GGA-PBEsol predicts that the (100) facet of Mg$_2$SnSiN$_4$ (space group I-4) (t$_{film}$ = 7.1 Å) has a surface energy of 3.0 J/m2.

MACE-MPA-0 (machine-learned potential) gives Li$_{12}$Cl$_9$IBr$_2$ (space group C2/m) a bulk modulus of 31 GPa.

GGA-PBE gives PtAu (space group P4/mmm) (remark: doubtful) a density of states within about 0.4 eV of the Fermi level of 0.781 states/eV per atom.

PBE+D3 gives the (11-20) surface of Mg2AsI (space group R3m) (11.2 Å film) a calculated band gap of 1.2 eV.

GGA-PBEsol predicts that the (110) facet of RuIrNiCu (space group Pmm2) (t$_{film}$ = 4.4 Å) (remark: doubtful: it includes the strain energy of another functional's geometry) has a surface energy of 2.4 J/m2.

GGA-PBEsol gives the neutral sulfur self-interstitial in Co$_3$S$_4$ (space group I4$_1$/amd) (28-atom supercell) a largest shift of a host atom of 1.312 Å.

PET-OMat-S+D3(BJ) (machine-learned potential) predicts that an iron-for-molybdenum substitution (site 2 of 3) in WMo$_3$Se$_8$ (space group Pmm2) (1/6 substitution) has a substitution energy of 1.9 eV.

LAK predicts that the (11-20) facet of MgSnN$_2$ (space group P3m1) (t$_{film}$ = 6.8 Å) has an electron affinity of 4.6 eV.

GGA-PBE gives a neutral copper interstitial in MoSiC$_2$ (space group P6$_3$mc) (32-atom supercell) a density of states within about 0.4 eV of the Fermi level of 0.428 states/eV per atom.

GGA-PBEsol gives Sn$_3$PbSe$_4$ (space group Pm-3m) a formation energy of -0.5 eV/atom.

r²SCAN predicts that the (11-20) facet of GaAlP$_2$ (space group P3m1) (t$_{film}$ = 5.8 Å) has a mean distance to the nearest neighbour of 2.324 Å, a distance between the film's outermost nuclei of 4.191 Å and a shortest distance between two atoms of 2.292 Å.

LDA predicts that the (010) facet of W$_2$GeSi$_3$ (space group Amm2) (t$_{film}$ = 9.1 Å) has a work function of 4.6 eV.

HSE06@PBE gives an isolated sheet of Hf$_2$ZrSe$_6$ (space group C2/m) (2-layer stack) an electron affinity of 4.7 eV.

GGA-PBEsol gives a neutral Cu vacancy in SrCuSb (space group P63/mmc) (24-atom cell) a mean outward shift of the defect site's first shell of neighbours of -0.022 Å and a largest shift of a host atom of 0.036 Å.

PET-MAD-S 1.6 (machine-learned potential) predicts that an antimony-for-magnesium substitution (site 2 of 3) in Mg$_5$ZnO$_6$ (space group Cmmm) (1/10 substitution) has a substitution energy of 8.3 eV.

GGA-PBE predicts that YTaO$_4$ (space group P2$_1$) has a calculated band gap of 3.2 eV. Measurements on YTaO4 (phase not stated) find an optical gap of 5.0 eV (luminescence excitation spectrum).